Simulation summary

When the reaction HfCl4 → HfCl3* + Cl* at a full inhibitor layer of (dimethylamino)trimethylsilane (bound by SiMe3(NMe2) + H* → SiC3H9* + C2H7N; 2.5 per nm²) on amorphous HfO2 with 6.7 OH per nm² (1.19 nm² cell, gas at 10 Pa) is calculated with transition-state theory on optB88-vdW//r²SCAN+rVV10 (remark: not checked against measurements; a higher saddle may lie on the way; from a constrained structure, not a true saddle; one patch of a glass that a learned potential made; the product can fall back, so it assumes a further step that takes 1 s; with estimated vibrations), the log10(r_net / s⁻¹) per site at 150 °C, competing reactions neglected is -1.1, the log10(r_net / s⁻¹) per site at 250 °C, competing reactions neglected is -3.5 and the log10(r_net / s⁻¹) per site at 350 °C, competing reactions neglected is -5.1.
We ran HSE on Na migration by the vacancy mechanism in wurtzite ZnO (space group P63mc) (path: the lowest for long-range travel within one plane, on Zn's site, paired with a vacancy of Zn, charge -3) (remark: the pair may not be bound; not checked against measurements) and found that its E_mig is 1.29 eV.
We ran RPBE//rev-vdW-DF2 on the reaction SiH* → H* + Si* on Mo(110) precovered with 10.7 F per nm² (1.12 nm² cell) (remark: the layer rearranges into a higher form than its reference, and a lower one may exist; the layer has a lower arrangement that the search missed; the saddle is mainly another motion than the bond's breaking) and found that its activation energy (Ea) relative to the adsorbed reactant state is 0.37 eV and its Ea,rev (from separately adsorbed products) is 0.49 eV.
When an isolated pair of neutral Au and Hg atoms (lowest electronic state found, head-on collision, by centre-of-mass energy) is calculated with scalar-relativistic LDA (remark: not checked against measurements), the minimum interatomic separation R_min in a collision at 1000 eV is 0.797 angstrom and the minimum interatomic separation R_min in a collision at 3000 eV is 0.599 angstrom.
When CH₃CH₂CH₃* dissociation to CH₃CH₂CH₂* + H* on the HfN(100) surface exposing both Hf and N is calculated with optB88-vdW//rev-vdW-DF2 (remark: not checked against measurements; the program warned about an electronic state), the reaction energy at infinite separation of the adsorbed species is -0.27 eV.
When SiH₃(NiPr₂) adsorbed on H-terminated Si(100)-(2×1) with one H per dimer atom (non-dissociative adsorption, θ = 0.85 nm⁻²) is calculated with HSE06-D3//r²SCAN+rVV10 (remark: not checked against measurements), the electronic adsorption energy ΔE_ads, exothermic negative is -0.58 eV.
When the gas-phase reaction Al(CH3)BrCl → AlCl + CH3Br is calculated with optB88-vdW//PBE0-D3(BJ) (remark: the same calculation in ωB97M-V missed its lab check on main-group barriers), the activation enthalpy ΔH‡ at 298 K, one step is 362.0 kJ/mol.
We ran HSE06 on r²SCAN+rVV10 geometries on Pca2₁ ZrO₂ with 3.12% Mg on cation sites, compensated by vacancies on 1.56% of O sites (Zr₃₁MgO₆₃ SQS (one configuration), (111) film strained biaxially by -3%, collective polarization reversal, anions crossing the cation planes, Pbcm-mediated) (remark: not checked against measurements) and found that its energy barrier for polarization reversal is 132.1 meV per formula unit.
We ran scalar-relativistic LDA on the Sc–I pair (neutral atoms, isolated) (lowest electronic state found, unrestricted calculation) (remark: unlike r2SCAN's) and found that its net number of unpaired electrons at 1.2 Å is 2, its net number of unpaired electrons at 1.5 Å is 0.00, its net number of unpaired electrons at 1.6 Å is 0.00, its net number of unpaired electrons at 2.2 Å is 0.00 and its net number of unpaired electrons at 2.4 Å is 0.00.
We ran LAK on r²SCAN geometries on a Ga atom (neighbours O at 1.84, 1.90, 1.93, 1.93 and 2.18 Å; nearest metal Ga at 2.86 Å; 3.8 Å from the defect) at an O vacancy (charge +1; the missing O was bonded to 1 Ga and 3 Zn; nearest metals Ga at 1.7 Å, Zn at 1.9 Å, Zn at 2.5 Å, Zn at 2.7 Å and Ga at 3.2 Å) in amorphous Ga-Zn oxide (Ga:Zn = 1:5) (remark: a learned potential made the glass; this form is never the stable one in HSE06) and found that its Ns↑ − Ns↓ in the atom's PAW sphere is 0.001 electrons, its p contribution to the atom's net spin in its projector augmented-wave (PAW) sphere is 0.002 electrons and its d-orbital spin population in the atom's PAW sphere is 0.001 electrons.
We ran transition-state theory on HSE06-D3(BJ)//r²SCAN+rVV10 on the etch step (*C)2SiH2 + H(g) → (*C)SiH3 + *C• (H• breaking the Si-C back bond, from the Si side; once the site has reacted with 1 H2) on 4H-SiC(0001), with one H on each top Si atom (0.98 nm² cell) (remark: this method missed its lab check on barriers; a lower path may exist; on the hexagonally stacked one of this polytype's two terraces; semilocal DFT tends to lower or remove radicals' barriers) and found that its log₁₀ of the barrier-crossing rate (s⁻¹ per free site) from the gas phase at 25 °C and 1 Torr is 2.9, its log₁₀ of the barrier-crossing rate (s⁻¹ per free site) from the gas phase at 250 °C and 1 Torr is 3.9 and its log₁₀ of the barrier-crossing rate (s⁻¹ per free site) from the gas phase at 600 °C and 1 Torr is 4.5.
When HfCl4 adsorbed on a full inhibitor layer of (dimethylamino)trimethylsilane (bound by SiMe3(NMe2) + H* → SiC3H9* + C2H7N; 2.7 per nm²) on OH-terminated a-WO₃ (4.1 OH/nm²) as a model for tungsten native oxide (in-plane cell area 1.46 nm²) is calculated with ωB97M-V//r²SCAN+rVV10 (remark: not checked against measurements; one patch of a glass that a learned potential made), the molecular adsorption energy, E(surface + molecule) − E(surface) − E(molecule) is -0.48 eV.
We ran r²SCAN-D4/SMD//B3LYP-D4 on the Si-H cleavage reaction between the HF₂⁻ anion and SiGe in aqueous media (cluster model: Si(GeH₃)₂(SiH₃)-H) (3 additional explicit H₂O, etchant at 1 mol L⁻¹, associative reaction path) (remark: this method missed its lab check; the change with temperature is unreliable) and found that its log10 of the pseudo-first-order Eyring rate constant per bond in s⁻¹ at 80 °C and 1 mol/L etchant is -0.1.
We ran r²SCAN+rVV10 on GaMe3 adsorbed on hydroxylated rutile SnO2(110), with 4.7 terminal OH and 4.7 bridging OH per nm² (non-dissociative adsorption, θ = 0.78 nm⁻²) and found that its energy cost of deforming the surface to its adsorbed geometry is 0.18 eV, its E(adsorbate in adsorbed geometry) − E(relaxed free adsorbate) is 0.18 eV, its adsorbate-slab interaction energy, excluding deformation energies is -1.23 eV and its non-local dispersion part of the adsorption energy is -0.34 eV.
When Na on Al's site in alpha-Al2O3 (space group R-3c) (charge -2, no free-carrier scattering, 1e20 defects/cm³, averaged over directions) is calculated with PBEsol (partly with r²SCAN force constants) + T-matrix and Boltzmann transport (remark: the same calculation in r2SCAN missed its lab check on dopants that give free carriers; the defect's scattering is probably a little low), the lattice thermal conductivity suppression (1 − κL/κL,0) at 300 K is 14 % and the additional thermal resistivity at 300 K is 4.5 m K/kW.
When the reaction O-H* + AlMe2(OiPr) → O-AlMe(OiPr)* + CH4 (first ligand exchange) on amorphous InGaZnO4 with 6.9 OH per nm² (1.16 nm² cell) is calculated with r²SCAN+rVV10 (remark: one patch of a glass that a learned potential made), the length of the newly formed Al–O bond in the product is 1.78 angstrom.
When gaseous Ru(CO)3(NMe3) (name: tricarbonyl(trimethylamine)ruthenium) is calculated with binary-encounter-Bethe (BEB) theory on Hartree-Fock orbitals with an ωB97M-V threshold (remark: not checked against measurements; Hartree-Fock's electronic state may differ from DFT's), the total ionisation cross section σ_ion for 8 eV electrons is 0.129 Å², the total ionisation cross section σ_ion for 10 eV electrons is 0.753 Å², the total ionisation cross section σ_ion for 12 eV electrons is 1.69 Å², the total ionisation cross section σ_ion for 15 eV electrons is 3.17 Å², the total ionisation cross section σ_ion for 20 eV electrons is 7.10 Å² and the total ionisation cross section σ_ion for 30 eV electrons is 14.4 Å².
When the reaction O-H* + (O)2TaCl3* → (O)3TaCl2* + HCl (later ligand exchange; following O-H* + TaCl5 → O-TaCl4* + HCl and then O-H* + O-TaCl4* → (O)2TaCl3* + HCl; the grafted Ta is bonded to two O of the surface) on amorphous SiO₂ with 4.1 OH groups per square nanometer (in-plane supercell area 1.45 nm²) is calculated with r²SCAN+rVV10 (remark: one patch of a glass that a learned potential made), the R(H-Cl) in the transition-state geometry, new bond is 1.39 angstrom, the R(Ta-O) in the transition-state geometry, new bond is 2.14 angstrom, the TS bond length of the O–H bond that is cleaved is 1.46 angstrom, the TS bond length of the Ta–Cl bond that is cleaved is 2.76 angstrom and the lower bound on the imaginary vibrational wavenumber of the transition state is 308 1/cm.
When the band of the wag of CH2 bonded to two C (one mode per cell) at the reacting site after the step N-H* + Si(nPr)Cl3 → N-Si(nPr)Cl2* + HCl on β-Si₃N₄(0001) with surface densities of 6.0 nm⁻² for NH₂ and 6.0 nm⁻² for NH (1.5 nm² per periodic cell) is calculated with rev-vdW-DF2 (remark: not checked against measurements; the product may have lower forms), the surface-normal component of the infrared intensity per cell is 1.4 km/mol.
When Y₄Co₃Ga₁₆ (space group P4/mmm) (after r2SCAN structural relaxation) is calculated with GGA-PBEsol, the mean Fermi velocity vF is 5.54 ×10⁵ m/s.
We ran ωB97M-V/SMD//B3LYP-D4 on wet-chemical Si-H bond oxidation by aqueous PAA (peracetic acid) in a Si(SiH₃)₂F-H cluster representing silicon (3 additional explicit water molecules, 1 M etchant, stepwise oxidation) (remark: this method missed its lab check) and found that its complexation free energy at 25 °C (reactant complex minus separated reactants) is 23.0 kJ/mol, its Gibbs free energy of the first transition state (Si-O bond formation and 2 H transfers) relative to the separated reactants at 25 °C is 41.4 kJ/mol, its Gibbs free energy change for forming the intermediate adduct from the separated reactants at 25 °C is 37.9 kJ/mol, its ΔG(25 °C) for separated reactants → TS2 (Si–H and O–O cleavage with H–O formation and H transfer) is 87.1 kJ/mol and its ΔG of the product complex vs. separated reactants (25 °C) is -421.4 kJ/mol.
When surface-bound CH₃CH₂CH₂ on aluminum-terminated RuAl(100) is calculated with optB88-vdW//rev-vdW-DF2 (remark: the same calculation in rev-vdW-DF2 missed its lab check), the reaction energy of formation from gaseous CH₄ and gaseous H₂ is 1.23 eV.
When surface-bound Ta(CH₃)F₄ on aluminum-terminated Al₃Ta(110) is calculated with r²SCAN+rVV10//rev-vdW-DF2 (remark: the same calculation in rev-vdW-DF2 missed its lab check; some starts fell apart, so it may be short-lived), the ΔEf [Ta(s), CH₄(g), HF(g), H₂(g) reference] is -6.09 eV.
When Zn on Ga's site in wurtzite GaN (space group P63mc) (charge -1, atom: Ga with 4 N at 1.91 to 1.96 Å, 3.2 Å from the defect) is calculated with r²SCAN ΔSCF (remark: such values missed their lab check, which had only other elements), the Ga 2p binding energy shift with respect to the pristine bulk is -0.50 eV, the initial-state contribution to the Ga 2p core-level shift relative to the perfect crystal is -0.49 eV and the ΔEB(Ga 2p) due to final-state effects (vs. the pristine host) is -0.01 eV.
We ran LAK on r²SCAN geometries on an In atom (bonded to 5 O; 2.60 Å from the defect) at interstitial H (charge +1; as a hydroxyl; nearest metals Zn at 2.4 Å, Zn at 2.5 Å, In at 2.6 Å, Zn at 2.7 Å and Zn at 3.0 Å) in amorphous indium gallium zinc oxide with an atomic ratio of In:Ga:Zn = 1:3:2 (remark: such values missed their lab check, which had only other elements; a learned potential made the glass) and found that its C_Q(¹¹⁵In) is -260 MHz.
We ran r²SCAN+rVV10//rev-vdW-DF2 on dissociation of adsorbed WCl₆ into WCl₅* and Cl* on Si-terminated t-WSi₂(112) (tetragonal) (remark: the same calculation in rev-vdW-DF2 missed its lab check; the barrier may be too low, as DFT didn't follow the whole path) and found that its activation energy (Ea) relative to the adsorbed reactant state is 0.01 eV and its transition-state level on the energy profile, with the gas-phase reactant as zero is -2.82 eV.
We ran r²SCAN+rVV10 on one Sb atom on free-standing monolayer 1T-TiS2 with one S vacancy in the upper face (at the transition state for passing through) and found that its deformation energy of the sheet is 4.16 eV.
When P-site As (As_P) in zinc-blende AlP (space group F4̄3m) (uncharged) is calculated with r²SCAN + T-matrix and Boltzmann transport (remark: this method missed its lab check), the threshold defect concentration (10% decrease in lattice thermal conductivity κ_lat, 300 K) is 1.1e+19 cm⁻³ and the threshold defect concentration (50% decrease in lattice thermal conductivity κ_lat, 300 K) is 1.7e+20 cm⁻³.
When conversion of the ring species cyclo[C(CHCH)CHCHCHCH]* to cyclo[C(CHCH)CCHCHCH]* with release of H* onto Ir(211) is calculated with r²SCAN+rVV10//rev-vdW-DF2 (remark: the same calculation in rev-vdW-DF2 missed its lab check), the activation energy (Ea) relative to the adsorbed reactant state is 0.73 eV.
We ran r²SCAN+rVV10 on TiO₂ (rutile phase, 8-f.u. supercell, 1 Ti replaced with Si) ((110)-oriented film, in-plane lattice constants fixed to those of MoO₂, space group Cm (No. 8)) (remark: not checked against measurements; for one orientation of the dopants) and found that its effective coordination number (ECoN) of Si is 5, its maximum silicon offset with respect to its site in the ideal structure is 0.35 angstrom and its maximum oxygen offset with respect to its site in the ideal structure is 0.17 angstrom.
When the Mn–Sr pair (neutral atoms, isolated) (state: lowest found, energy reference: free atoms) is calculated with scalar-relativistic MP2 (remark: not checked against measurements; far from CCSD(T), as second order isn't enough), the pair interaction energy at an interatomic distance of 1.3 Å is 26.23 eV and the pair interaction energy at an interatomic distance of 1.4 Å is 16.87 eV.
When the Cr–Zn pair (neutral atoms, isolated) (energetically lowest electronic state obtained) is calculated with scalar-relativistic r²SCAN, the highest occupied molecular orbital (HOMO) energy at r = 1.2 Å is -3.75 eV, the highest occupied molecular orbital (HOMO) energy at r = 1.3 Å is -3.70 eV, the highest occupied molecular orbital (HOMO) energy at r = 1.4 Å is -3.68 eV, the highest occupied molecular orbital (HOMO) energy at r = 1.5 Å is -3.75 eV, the highest occupied molecular orbital (HOMO) energy at r = 1.6 Å is -3.80 eV and the highest occupied molecular orbital (HOMO) energy at r = 1.8 Å is -3.90 eV.